According to r2SCAN+rVV10, one N2 molecule in a-SiOₓ (x = 1.5, Si44O66 model) (remark: not checked against measurements; the glass is a bond-switching model; in some cells the top is approximate, as no saddle converged) has a median permeation barrier over 5 cells (highest point on the lowest-barrier path through the glass, relative to the free gas) of 0.94 eV and an activation energy for permeation with ZPE correction (peak of the most favourable route through the glass, measured from the free gas, median across 5 cells) of 0.99 eV.

At the r2SCAN+rVV10 level, one He atom in non-crystalline GeSe (at one cell's bottleneck, centred 2.5 Å from the nearest atom of the undisturbed glass, closest contact He to Se 2.78 Å) (remark: not checked against measurements; a learned potential made the glass) shows a permeation barrier (highest point on the lowest-barrier path through the glass, relative to the free gas) of 0.30 eV, a migration barrier from the lowest-energy site to the highest saddle point on the most favorable path through the glass of 0.32 eV and a ZPE-corrected minus uncorrected permeation barrier of 0.04 eV.

According to rev-vdW-DF2 on r2SCAN+rVV10 geometries, one Ar atom in non-crystalline TiSi2O6 (remark: not checked against measurements; a learned potential made the glass) has a median permeation barrier over 5 cells (highest point on the lowest-barrier path through the glass, relative to the free gas) of 1.41 eV.